Calculated properties

Crystal, Case, Functional, Remark, Electric quadrupole coupling constant C_Q of the O-17 nucleus [MHz]
"a-InGaZnO₄ (low density, 5.53 g/cc)", "O atom (bonded to 1 In, 2 Ga and 1 Zn at 1.84 to 2.27 Å), pristine structure from quench run 1", LAK on r²SCAN geometries, such values missed their lab check; a learned potential made the glass, -2.82